We ran r2SCAN-D4//ωB97X-D3(BJ) on gaseous GeBr2I2 (name: dibromodiiodogermane) (remark: not checked against measurements; probably a little low, as the bonds to iodine come out too short) and found that its vertical electron affinity is 1.71 eV and its anion vertical detachment energy is 3.28 eV.
When gaseous CoCp (name: (cyclopentadienyl)cobalt) is calculated with B2GP-PLYP-D3(BJ)//ωB97X-D3(BJ) (remark: not checked against measurements), the vertical electron affinity is 0.76 eV.
We ran PBE0-D3(BJ)//ωB97X-D3(BJ) on gaseous SiBr4 (name: silicon tetrabromide) (remark: not checked against measurements) and found that its vertical electron affinity is 0.23 eV, its adiabatic electron affinity is 1.30 eV and its anion vertical detachment energy is 2.94 eV.
When gaseous ReOF2 (name: difluorooxorhenium) is calculated with B2GP-PLYP-D3(BJ)//ωB97X-D3(BJ) (remark: not checked against measurements), the vertical electron affinity is 1.29 eV.
When gaseous PtBr(CO) (name: bromo(carbonyl)platinum) is calculated with B2GP-PLYP-D3(BJ)//ωB97X-D3(BJ) (remark: not checked against measurements; includes a large, rough spin-orbit shift), the vertical electron affinity is 3.62 eV and the adiabatic electron affinity is 3.83 eV.
We ran r2SCAN-D4//ωB97X-D3(BJ) on gaseous SbI (name: antimony monoiodide) (remark: not checked against measurements; probably a little low, as the bonds to iodine come out too short) and found that its vertical electron affinity is 1.44 eV and its anion vertical detachment energy is 1.59 eV.
When gaseous SiH2 (name: silylene) is calculated with ωB97M-V//ωB97X-D3(BJ) (remark: not checked against measurements), the vertical electron affinity is 0.94 eV and the anion vertical detachment energy is 0.96 eV.
We ran CCSD(T)//ωB97X-D3(BJ) on gaseous CoF4 (name: cobalt tetrafluoride) (remark: not checked against measurements; a large triples correction) and found that its vertical electron affinity is 5.34 eV, its adiabatic electron affinity is 5.65 eV and its anion vertical detachment energy is 6.22 eV.
When gaseous Co(SiH3) (name: (silyl)cobalt) is calculated with r2SCAN-D4//ωB97X-D3(BJ) (remark: not checked against measurements; the double hybrid and the other functionals disagree), the vertical electron affinity is 0.88 eV.
When gaseous InI2 (name: indium diiodide) is calculated with ωB97M-V//ωB97X-D3(BJ) (remark: not checked against measurements; probably a little low, as the bonds to iodine come out too short), the vertical electron affinity is 2.60 eV and the anion vertical detachment energy is 3.48 eV.
We ran B2GP-PLYP-D3(BJ)//ωB97X-D3(BJ) on gaseous OsS (name: osmium monosulfide) (remark: not checked against measurements; includes a large, rough spin-orbit shift) and found that its vertical electron affinity is 2.18 eV, its adiabatic electron affinity is 2.19 eV and its anion vertical detachment energy is 2.20 eV.
When gaseous Mo(MeCp)(CO)2(NO) (name: dicarbonyl(methylcyclopentadienyl)(nitrosyl)molybdenum) is calculated with B2GP-PLYP-D3(BJ)//ωB97X-D3(BJ) (remark: not checked against measurements), the vertical electron affinity is -0.24 eV.
When gaseous CBrI (name: bromoiodomethylene) is calculated with B2GP-PLYP-D3(BJ)//ωB97X-D3(BJ) (remark: not checked against measurements), the vertical electron affinity is 1.74 eV, the adiabatic electron affinity is 2.10 eV and the anion vertical detachment energy is 2.31 eV.
When gaseous ZrI3 (name: zirconium triiodide) is calculated with ωB97M-V//ωB97X-D3(BJ) (remark: not checked against measurements; probably a little low, as the bonds to iodine come out too short), the vertical electron affinity is 1.55 eV.
When gaseous Ni(CO)(N2) (name: carbonyl(dinitrogen)nickel) is calculated with ωB97M-V//ωB97X-D3(BJ) (remark: not checked against measurements; the double hybrid and the other functionals disagree), the vertical electron affinity is 0.08 eV, the adiabatic electron affinity is 0.27 eV and the anion vertical detachment energy is 0.48 eV.
When gaseous MnS (name: manganese monosulfide) is calculated with ωB97M-V//ωB97X-D3(BJ) (remark: not checked against measurements), the vertical electron affinity is 1.68 eV.
We ran ωB97M-V//ωB97X-D3(BJ) on gaseous AlF3(CO) (name: carbonyltrifluoroaluminium) (remark: not checked against measurements) and found that its vertical electron affinity is 0.11 eV, its adiabatic electron affinity is 1.25 eV and its anion vertical detachment energy is 2.49 eV.